Task: estimate the r2SCAN meta-GGA result for tetragonal double perovskite Sr2GaSbO6.
Answer: density-of-states mass of the electrons 0.30 mₑ, electron mass in the lightest direction 0.28 mₑ, electron mass in the heaviest direction 0.32 mₑ, electrons' distance to the next band at their edge 3.95 eV, density-of-states mass of the holes 6.80 mₑ and hole mass in the lightest direction 1.05 mₑ